[LDA] TaNbO5 (I4mm) (remark: doubtful: it includes the strain energy of another functional's geometry): formation energy = -2.89 eV/atom
[MS2] monoclinic Ge₁₁C (Cm) (remark: doubtful: it includes the strain energy of another functional's geometry): formation energy = 0.23 eV/atom
[PBE] Cu2NiSe3 (P-6m2): formation energy = -0.09 eV/atom
[PBE+D3(BJ)] trigonal SnPtSe₄ (P3̄m1): formation energy = -0.36 eV/atom
[PBEsol] tetragonal GeBi₂Te₄ (I4̄m2): formation energy = -0.05 eV/atom; vs measured: GeBi2Te4 (R-3m): formation enthalpy = -114 kJ/mol
[r2SCAN] tetragonal Ba₂PbHfO₆ (P4/mmm): formation energy = -2.85 eV/atom
[PET-MAD-S 1.6 (machine-learned potential)] rhombohedral LiSbSe₂ (R3̄m): formation energy = -0.70 eV/atom
[SevenNet-0 (machine-learned potential)] La2AgGe3Si3 (Amm2): formation energy = -0.34 eV/atom